r2SCAN gives an In atom (bonded to 5 O; 3.92 Å from the defect) at an O vacancy holding two H (charge +2; as one H on metal and a hydroxyl; the missing O was bonded to 1 In and 2 Ga; nearest metals Ga at 1.9 Å, Ga at 2.2 Å, In at 2.8 Å, In at 3.4 Å and In at 3.5 Å) in amorphous indium gallium zinc oxide with an atomic ratio of In:Ga:Zn = 3:1:1 (remark: not checked against measurements; a learned potential made the glass; without the cell's charged background, about 0.2 eV higher per unit of positive charge; with the core hole its sign may differ) an initial-state In 1s binding-energy shift (relative to its element's mean in the defect-free film) of 0.02 eV and an initial-state In 1s binding-energy shift (relative to the same atom without the defect) of 0.12 eV.

r2SCAN gives an In atom (bonded to 6 O; 3.06 Å from the defect) at interstitial H (charge +1; as a hydroxyl; nearest metals Ga at 2.5 Å, In at 2.6 Å, In at 2.9 Å, In at 3.0 Å and In at 3.1 Å) in amorphous InGaO_x (In/Ga = 3/1) (remark: not checked against measurements; a learned potential made the glass; without the cell's charged background, about 0.2 eV higher per unit of positive charge; with the core hole its sign may differ) an initial-state In 1s binding-energy shift (relative to its element's mean in the defect-free film) of -0.51 eV and an initial-state In 1s binding-energy shift (relative to the same atom without the defect) of 0.08 eV.

r2SCAN gives an In atom (bonded to 6 O; 2.30 Å from the defect) at an O vacancy (charge 0; the missing O was bonded to 4 In; nearest metals In at 1.7 Å, In at 2.0 Å, In at 2.3 Å, In at 2.7 Å and In at 3.4 Å) in amorphous In2O3 (remark: not checked against measurements; a learned potential made the glass; with the core hole its sign may differ) an initial-state In 1s binding-energy shift (relative to its element's mean in the defect-free film) of 0.43 eV and an initial-state In 1s binding-energy shift (relative to the same atom without the defect) of 0.12 eV.

r2SCAN predicts that an In atom (bonded to 5 O; to 6 O without the defect; 2.67 Å from the defect) at an O vacancy (charge 0; the missing O was bonded to 2 In, 1 Ga and 1 Zn; nearest metals Ga at 1.6 Å, In at 1.9 Å, Zn at 2.3 Å, In at 2.7 Å and Ga at 3.0 Å) in amorphous indium gallium zinc oxide with an atomic ratio of In:Ga:Zn = 1:1:2 (remark: not checked against measurements; a learned potential made the glass; includes a lasting rearrangement of the glass; with the core hole its sign may differ) has an initial-state In 1s binding-energy shift (relative to its element's mean in the defect-free film) of 0.02 eV and an initial-state In 1s binding-energy shift (relative to the same atom without the defect) of 0.10 eV.